Computed values

LiCaBr₃Cl₂ in Pnma by HSEsol -> enthalpy of formation -1.56 eV/atom
TaGeSb in P4/nmm by DFT (PBEsol) -> D_calc 11.11 g/cm³, energy relative to competing phases -3 meV per atom, total density of states (TDOS) at E_F 0.30 per eV per atom
Zn₂SeO₄ in P2₁3, temperature: 300 by Boltzmann equation in PET-OMat, on a structure that the potential relaxed and DFT didn't -> mean LTC at room temperature (phonon Boltzmann equation, machine-learned force field) 1.59 W/(m K), lattice thermal conductivity (LTC) along the highest-LTC direction, MLFF-based BTE, 300 K 1.59 W/(m K), smallest eigenvalue of κ_lat (ML potential, phonon BTE, T = 300 K) 1.59 W/(m K), MLIP-based Boltzmann-transport lattice thermal conductivity anisotropy (highest/lowest direction) at room temperature 1.00, mean phonon thermal conductivity κ_ph at room temperature for isotopically pure material (Boltzmann transport, machine-learned force field) 1.60 W/(m K), average phonon linewidth as a percentage of frequency at room temperature from a BTE calculation with a machine learning potential (MLP) 5.43 %
silver zinc tin oxide Ag₂ZnSnO₄ in P2/c by hybrid DFT (HSE06) -> volume per atom 13.6 A^3/atom
Pr₂GeO₅ in P2₁/c, temperature: 300 by Boltzmann equation in PET-OMat, on a structure that the potential relaxed and DFT didn't -> mean LTC at room temperature (phonon Boltzmann equation, machine-learned force field) 1.50 W/(m K), lattice thermal conductivity (LTC) along the highest-LTC direction, MLFF-based BTE, 300 K 1.65 W/(m K), smallest eigenvalue of κ_lat (ML potential, phonon BTE, T = 300 K) 1.21 W/(m K), MLIP-based Boltzmann-transport lattice thermal conductivity anisotropy (highest/lowest direction) at room temperature 1.36, mean phonon thermal conductivity κ_ph at room temperature for isotopically pure material (Boltzmann transport, machine-learned force field) 1.50 W/(m K), average phonon linewidth as a percentage of frequency at room temperature from a BTE calculation with a machine learning potential (MLP) 3.47 %
cesium rubidium calcium hydride CsRbCa₂H₆ in Fm3̄m, temperature: 600, bands: hse06, doping: 21 by Boltzmann transport at a constant relaxation time (r2SCAN's bands fitted to HSE06's, with spin-orbit coupling) -> thermopower at 600 K for electron doping of 10²¹ cm⁻³ within the constant scattering time approximation -63 μV K⁻¹, electron transport effective mass at 600 K and a carrier density of 10²¹ cm⁻³ 0.59 mₑ, n-type Fermi surface complexity factor N_v*K* (10²¹ cm⁻³, 600 K) 2.5, maximum n-type power factor at 600 K (τ = 10 fs) 23.3 μW/(cm K²), maximum n-type power factor along the best axis at 600 K (τ = 10 fs) 23.3 μW/(cm K²), peak σS² along the most favorable axis relative to σS² along the least favorable axis at equal n-type doping (600 K) 1.0
yttrium aluminum nitride YAl₃N₄ in Cm by r2SCAN+rVV10 -> enthalpy of formation -1.49 eV/atom
nickel(II) dichromate (NiCr₂O₇) in Cmcm by r2SCAN+U -> B_0 15 GPa
TaWB2 in I-4m2 by DFT (r2SCAN) -> D_calc 14.90 g/cm³, energy relative to competing phases 18 meV per atom, cohesive energy 7.70 eV/atom, total density of states (TDOS) at E_F 0.28 per eV per atom
Ni-Cu-Be compound NiCu₅Be₂ in P4/mmm by DFT (r2SCAN) -> D_calc 7.95 g/cm³, energy relative to competing phases 6 meV per atom, cohesive energy 4.10 eV/atom, total density of states (TDOS) at E_F 0.31 per eV per atom
ZnAl2Te4 in I-42m by hybrid DFT (HSE06) -> enthalpy of formation -0.60 eV/atom
cobalt platinum silicide Co₃PtSi₄ in R3 by DFT (r2SCAN) -> B_0 235 GPa